Within r2SCAN, static, by perturbation theory, TlVO2(TeO3) (space group Cc) is found to have a powder's static d of 5.55 pm/V and a largest static d for like polarisations of 11.15 pm/V.
Within r2SCAN, static, by perturbation theory, VWO5(OH) (space group P1) is found to have a powder's static d of 31.28 pm/V and a static d for like polarisations in the best direction of 51.74 pm/V.
Hg2SiF6 (space group R3m, no. 160) was studied in r2SCAN, static, by perturbation theory, where its powder's static d equals 4.99 pm/V and its static d for like polarisations in the best direction equals 11.87 pm/V.
NbMoO5(OH) (space group P1, no. 1) was studied in r2SCAN, static, by perturbation theory, where its powder's static d equals 23.53 pm/V and its static d for like polarisations in the best direction equals 40.46 pm/V.
KAlTiO4 (space group Pna21) was studied in r2SCAN, static, by perturbation theory, where its powder's static d equals 1.54 pm/V and its static d for like polarisations in the best direction equals 2.39 pm/V.
Within r2SCAN, static, by perturbation theory, RbReSiN4 (space group P6_3, no. 173) is found to have a powder's static d of 6.37 pm/V and a static d for like polarisations in the best direction of 10.23 pm/V.
Within r2SCAN, static, by perturbation theory, Ca2SnS4 (space group Ama2) is found to have a powder's static d of 10.04 pm/V and a static d for like polarisations in the best direction of 16.53 pm/V.